DFT results

Compound; Space group; Case; Functional; Remark; Highest atom-resolved magnetic moment [μ_B]; Lowest site magnetic moment (largest moment taken as positive) [μ_B]; Signed sum of atomic magnetic moments in the 6-atom cell [μ_B]
Ti; P63/mmc; free-standing 0.76 nm thick (10-10) film, 6 atomic layers, both faces Ti-terminated and cut 0.85 Å above the next layer; RPBE on rescaled r2SCAN geometries; "a lower magnetic state may have been missed; the relaxation wasn't fully converged; functionals differ widely on its moments"; 0.37; 0.00; 1.02